Computed values

* amorphous InGaZnO$_{4}$ generated with a cooling rate of 3 K/ps, In atom (bonded to 5 O; to 6 O without the defect; 3.60 Å from the defect) at interstitial H (charge -1; as a hydroxyl; nearest metals Ga at 2.4 Å, Ga at 2.5 Å, Zn at 2.5 Å, Ga at 2.8 Å and In at 2.8 Å): r²SCAN (remark: such values missed their lab check, which had only other elements; a learned potential made the glass; the structure isn't a minimum in HSE06; metals trap two of the electrons, and in HSE06 such forms are almost never as stable as charge +1; includes a lasting rearrangement of the glass; the sign means little, as η is near 1) quadrupole coupling C_Q of ¹¹⁵In -136 MHz, field-gradient asymmetry η 0.97